First-principles data

Compound & Symmetry & Theory & Remark & net spin moment [Bohr magnetons per atom] \\
\hline
Mg11 Mn2 O13 & Immm & r2SCAN+U & - & 0.00 \\
InVO4 & Cmcm & r2SCAN+rVV10 & - & 0.00 \\
Ca5 La1 & P$\bar{6}$m2 & r2SCAN meta-GGA & - & 0.00 \\
Na2UO4 & Pccn & r2SCAN meta-GGA & - & 0.00 \\
Ba1 Mg1 O6 Sr1 Te1 & F$\bar{4}$3m & r2SCAN meta-GGA & - & 0.00 \\
NiPt4 & I4/m & r2SCAN meta-GGA & - & 0.50 \\
calcium metavanadate (CaV$_2$O$_6$) & Pbcn & HSE06 hybrid DFT & - & 0.00 \\
In1 Rh3 Tm2 & P$\bar{3}$m1 & r2SCAN meta-GGA & 4f moments left out & 0.00 \\
Ca4 Cl2 Se3 & R$\bar{3}$m & r2SCAN+rVV10 & - & 0.00 \\
Mg2 Nd1 O6 Ru1 & Pc & r2SCAN meta-GGA & 4f moments left out & 0.00 \\
Ni1 O15 V9 & P$\bar{1}$ & r2SCAN meta-GGA & the magnetic order is undecided & 0.60 \\
Hf1 N1 Ti2 & Cmmm & r2SCAN meta-GGA & - & 0.00 \\
Ir2 Si3 Y3 & Cmcm & r2SCAN meta-GGA & - & 0.00 \\
Ca1 Ga4 Pt6 & P$\bar{6}$m2 & r2SCAN meta-GGA & - & 0.00 \\
La3SnO6 & R-3 & HSE06 hybrid DFT & - & 0.00 \\
Mn1 S1 Te1 & P3m1 & r2SCAN+rVV10 & - & 1.03 \\